Q: What does r2SCAN give for Si2CAs4 (space group Aea2)?
A: The volume is 24.2 Å³ per atom.

Task: estimate the SCAN result for Cd2SiGeP3Sb (space group P1) (remark: doubtful: it includes the strain energy of another functional's geometry).
Answer: formation energy -0.11 eV per atom

Task: estimate the PBEsol result for UZn2P2O10 (space group C2/m).
Answer: elastic Debye temperature 382.3 K

Q: What does WC give for D022 vanadium trialuminide (space group I4/mmm, #139) (sheared by +2.4% between the [100] and [001] axes)?
A: The reflectance at 589 nm is 55.13 %, the refractive index at 589 nm is 5.192, the extinction coefficient at 589 nm is 2.819, the refractive index at 193 nm is 0.859 and the extinction coefficient at 193 nm is 3.141.

Task: estimate the HSEsol result for C2Cl2FNS (space group P212121) (+3.6% biaxial strain in the (001) plane).
Answer: electron effective mass 2.97 electron masses

Task: estimate the PBEsol result for Pb2Se3 (space group C2/c, #15).
Answer: calculated band gap 0.28 eV

Task: estimate the HSE06 result for AgAlGeS4 (space group C2, #5).
Answer: calculated smallest direct gap 2.730 eV

Task: estimate the rev-vdW-DF2 result for NiPt3O8 (space group P-3m1) (+1.5% biaxial strain in the (0001) plane).
Answer: hole mass (harmonic mean over directions) 2.621 m_e, energy relative to the unstrained cell 5.989 meV/atom and mean in-plane stress, positive in tension 5.740 GPa

Task: estimate the DSH result for Sr4SeTe3 (space group Cmmm, #65).
Answer: calculated band gap 2.83 eV

Task: estimate the r2SCAN-L result for CaMnO2 (space group P4/mmm, #123) (remark: not the ground state).
Answer: volume 12.0 Å³ per atom

Q: What does r2SCAN-L give for Pt5InGe (space group P4/mmm, #123) (-1.5% equibiaxial strain in (001))?
A: The calculated band gap is 0.00 eV.

Task: estimate the PET-OMat-S (machine-learned potential) result for SrAg2Se2 (space group C2/c, #15).
Answer: formation energy -0.84 eV per atom

Task: estimate the PET-MAD-S 1.6+D3(BJ) (machine-learned potential) result for ScAg2AsS4 (space group P2/m, #10).
Answer: shear modulus (Hill average) 22.44 GPa, Young's modulus (Hill average) 61.44 GPa, Poisson's ratio (Hill average) 0.369, longitudinal speed of sound in a polycrystal 4.618 km/s, transverse speed of sound in a polycrystal 2.102 km/s and elastic Debye temperature 264.6 K

Task: estimate the rev-vdW-DF2 result for TaW3Se8 (space group P-6m2).
Answer: volume 21.0 Å³ per atom

Task: estimate the PET-OMat-S (machine-learned potential) result for ZnCdTe2 (space group R3m, #160).
Answer: formation energy -0.45 eV per atom

Task: estimate the PBEsol result for In2PbMgCl6 (space group R-3, #148).
Answer: calculated smallest direct gap 2.637 eV

Task: estimate the rVV10 result for OsS2I12 (space group C2/m, #12) (remark: doubtful: the result may have an error that comes from the set-up or the analysis).
Answer: largest spin moment on one atom 1.102 μB

Task: estimate the r2SCAN result for Ag4InGa (space group Cmcm) (-1.5% biaxial strain in the (100) plane).
Answer: longest distance from Ga to its first shell of neighbours 2.900 Å and strain normal to the (100) plane 1.188 %

Q: What does TASK give for AuAlSiSe4 (space group I-4, #82)?
A: The electron effective mass is 0.23 electron masses.

Task: estimate the PBEsol result for MgCo2Cd (space group P4/mmm) (remark: not the ground state; without LO-TO splitting).
Answer: highest zone-center phonon 326 cm⁻¹

Task: estimate the rVV10 result for PtV2S6 (space group C2/m, #12) (uniaxially strained by -1% along [010]).
Answer: density of states within about 0.2 eV of the Fermi level 0.191 states/eV per atom, energy relative to the unstrained cell 0.797 meV/atom and uniaxial stress, positive in tension -1.481 GPa

Q: What does HSE06 give for RaBi2O6 (space group P-31m, #162)?
A: The elastic constant C33 is 84.88 GPa, the elastic constant C44 is 28.47 GPa, the Poisson's ratio (Hill average) is 0.317, the longitudinal speed of sound in a polycrystal is 3.964 km/s, the transverse speed of sound in a polycrystal is 2.053 km/s and the elastic Debye temperature is 261.1 K.

Q: What does PET-OMat-S (machine-learned potential) give for VCo3B2 (space group P6/mmm, #191)?
A: The shear modulus (Hill average) is 108.5 GPa, the Young's modulus (Hill average) is 281.9 GPa, the elastic constant C11 is 357.8 GPa, the elastic constant C12 is 122.0 GPa, the elastic constant C13 is 210.7 GPa and the elastic constant C33 is 307.5 GPa.

Q: What does PBEsol give for Zn2WMoN4 (space group P-6m2, #187) (remark: doubtful: the gap is so narrow that the bands may be inverted)?
A: The electron effective mass is 0.48 electron masses.